First-principles data

According to HSE06 hybrid DFT, a complex of a Sn monovacancy and a Sb dopant on a Sn site in cassiterite (tin dioxide) (charge -2, spin 1/2, about C1 symmetry, nucleus: Sn with 6 O at 2.06 to 2.07 Å, 3.56 Å from the atom with the most spin) (remark: not fully relaxed; the isotropic part lacks core polarization) has a principal ¹¹⁹Sn hyperfine coupling constant of smallest magnitude of 21.5 MHz, an intermediate-magnitude principal component of the tin-119 hyperfine interaction of 23.5 MHz and a largest-magnitude ¹¹⁹Sn A-tensor principal component of 24.7 MHz.